Simulation summary

LC-ωPBE-D3(BJ)/SMD//B3LYP-D4 run on aqueous cleavage of the Si-B bond of Si(OH)3-BH3⁻ (a cluster model of boron-doped silicon) by OH⁻, 3 further explicit waters, etchant at 1 mol/L, dissociative path (remark: this method missed its lab check; the change with temperature is unreliable; continuum solvation is poor at so high a charge) finished: decadic logarithm of the Eyring–Polanyi rate per bond in s⁻¹ at 80 °C with etchant at 1 mol dm⁻³ = -9.3
LDA run on wurtzite ZnO doped with 33.3% Mg on the cation sites, (0001) film at -2% biaxial strain, one quasi-random Zn32Mg16O48 cell (remark: not checked against measurements) finished: vL along c at constant D = 7.36 km s⁻¹
ωB97M-V//ωB97X-D3(BJ) run on Cl⁻ formation from gas-phase TaH₂Cl₃⁻ by neutral loss of TaH₂Cl₂ (remark: not checked against measurements) finished: ΔE_diss(0 K) = 2.43 eV
HSE06 ΔSCF on r²SCAN+rVV10 geometries run on gaseous tetrakis(diethylamido)zirconium (Zr(NEt2)4), Zr atom (bonded to 4 N), isolated molecule (remark: its lab check passed, but lacked some of these elements; less sure for a transition metal in a compound) finished: XPS chemical shift of Zr 3d5/2 vs. Zr bonded to 4 Cl in ZrCl₄(g) = -4.26 eV
HSE06 ΔSCF on r²SCAN geometries run on amorphous In-Zn-O with In:Zn = 1:1, Zn atom (with a share of the trapped electrons; neighbours O at 2.00, 2.01 and 2.04 Å; nearest metal Zn at 2.59 Å; 1.8 Å from the defect) at an O vacancy (charge 0; the missing O was bonded to 1 In and 3 Zn; nearest metals Zn at 1.4 Å, Zn at 1.8 Å, Zn at 1.9 Å, In at 2.3 Å and Zn at 3.0 Å) (remark: not checked against measurements; a learned potential made the glass) finished: Zn 2p binding energy relative to the average for zinc in the defect-free film = 0.13 eV
PBEsol (partly with r²SCAN force constants) + T-matrix and Boltzmann transport run on zinc blende gallium(III) phosphide (space group F4̄3m, #216), H interstitial defect, charge +1, no free-carrier scattering (remark: the same calculation in r2SCAN missed its lab check on dopants that give free carriers; the defect's scattering is probably a little low; rough, as an atom is too loosely held to be harmonic) finished: κL at room temperature with 1 × 10¹⁷ defects/cm³ = 95.6 W/m·K, lattice component of the thermal conductivity at room temperature with 1 × 10¹⁸ defects per cm³ = 87.1 W/m·K, 300 K lattice thermal conductivity at a defect density of 1E19 cm-3 = 61.2 W/m·K, κL at room temperature with 1 × 10²⁰ defects/cm³ = 29.4 W/m·K, lattice thermal conductivity κL (300 K, 1e21 defects/cm³) = 10.0 W/m·K
r²SCAN+rVV10 run on Pca2₁ Hf₀.₅Zr₀.₅O₂ with 18.8% Sn on the cation sites, stress-free, one quasi-random Hf13Zr13Sn6O64 cell, uniform polarization reversal with the polar and spacer layers swapping roles finished: mean displacement of the anion sublattice relative to the cation sublattice = 0.492 Å, average effective charge carried by an anion during switching = -1.91 e
r²SCAN run on amorphous In-Zn oxide (In:Zn = 1:3), Zn atom (bonded to 3 O at 1.89 to 1.94 Å), defect-free, quenched sample 2 (remark: such values missed their lab check; a learned potential made the glass) finished: ⁶⁷Zn C_Q = 45.8 MHz, quadrupole asymmetry parameter η = 0.45
r²SCAN+rVV10 run on amorphous SiO_x (x = 1.5) in a supercell of composition Si₄₄O₆₆, reaction Si-Si + HF → Si-F + H-Si of one molecule with one Si-Si bond, at one 2.33 Å bond picked for a low transition state, with the attacked Si bonded to 2 O and 2 Si, and the leaving Si to 2 O and 2 Si at angles of 101°, 111° and 122° to the bond, before the molecule comes (remark: the glass is a bond-switching model) finished: q_Bader(attacked Si) = 1.68 e, QTAIM charge of the leaving Si atom = 1.66 e
transition-state theory on r²SCAN+rVV10 (no better than guessing on published processes) run on a-WO₃ (4.1 OH/nm², model of W native oxide) vs. a-SiO₂ (4.1 OH/nm²), initial uptake of tricarbonyl(trimethylenemethane)ruthenium after the inhibitor (dimethylamino)trimethylsilane (100 Pa; a layer with a one-molecule gap in each cell wherever it stays), precursor at 10 Pa (remark: this method missed its lab check on sticking probabilities; first steps on ideal surfaces, not a film's selectivity; one patch of a glass that a learned potential made; the limits are for a further step that takes 1 s or no time; the reference surface relaxed to a lower form; the slab has a lower form; this approach missed its lab check on selectivity; uptake on SiO2 is rough; uptake on oxidised W is rough) finished: lower limit of log10 of the uptake rate on oxidised W over that on SiO₂ at 250 °C = 1.6, upper limit of log10 of the uptake rate on oxidised W over that on SiO₂ at 250 °C = 3.4
r²SCAN+rVV10 on rescaled PBEsol geometries run on platinum (space group Fm3̄m, #225), atomic H_ads on the (111) face, unreconstructed, with the B step (close-packed, with a triangular microfacet), on the vicinal (332) surface with terraces 12.8 Å wide, one H per 8.3 Å of step, with H at the step, bonded to 2 Pt of the step's edge (remark: not checked against measurements) finished: E − E(most stable terrace site) = 0.07 eV
r²SCAN+rVV10 run on a parallel bilayer of HfS2 on ZrS2 sliding from AbC AbC to AbC BcA stacking, sites lettered from the bottom, anions in capitals, strained to a common lattice (remark: not checked against measurements) finished: sliding barrier (out of AbC AbC stacking) = 25.05 meV per unit cell, sliding barrier per area (out of AbC AbC stacking) = 2.170 meV/Å², sliding barrier (out of AbC BcA stacking) = 4.08 meV per unit cell, peak interlayer shear stress (out of AbC AbC stacking) = 426 MPa
RPBE run on isolated Mo adatom on Ru(0001) whose top layer contains Mn at a fraction of 1/4 (remark: the same calculation in r2SCAN+rVV10 missed its lab check on metal adatoms; the added element's arrangement is assumed) finished: adsorption energy relative to the free atom (negative = bound) = -4.936 eV
collision-limit rate theory on PBE0-D3(BJ)//ωB97X-D3(BJ) run on gas-phase ligand exchange TiCpCl3 + BH3 → TiHCpCl2 + BH2Cl (remark: not checked against measurements; no saddle was found, and the real rate may be far lower) finished: upper-bound log₁₀[k∞(100 °C)/(cm³ molec⁻¹ s⁻¹)] = -16.2, upper-bound log₁₀[k∞(200 °C)/(cm³ molec⁻¹ s⁻¹)] = -14.7, upper-bound log₁₀[k∞(300 °C)/(cm³ molec⁻¹ s⁻¹)] = -13.7, upper-bound log₁₀[k∞(400 °C)/(cm³ molec⁻¹ s⁻¹)] = -13.0
r²SCAN+rVV10 run on β-ZrF₄(100) with one extra ZrF₄ unit, ligand transfer F* + HCl → Cl* + HF, which hands Cl to the added Zr atom (originally bonded to 6 F), 1.54 nm² cell (remark: the saddle may be that of another motion) finished: ΔE_ZPE for the barrier measured from the adsorbed state = -0.02 eV, change in zero-point energy from the separated reactants to the transition state = 0.05 eV
HSE06 run on InGaZnO4 (space group P2/m), N on O's site, Ga and Zn ordered in rows, charge +1, spin 1, on the O site with 2 Ga and 2 Zn at a mean 1.99 Å, about Cs symmetry, nucleus: Ga with 4 O at 1.84 to 1.88 Å, 2.67 Å from the atom with the most spin (remark: this charge is never the stable one; the isotropic part lacks core polarization) finished: A_iso(⁶⁹Ga) = -29.0 MHz, Ga-69 dipolar hyperfine constant A_dip (A∥ = A_iso + 2A_dip) = 0.63 MHz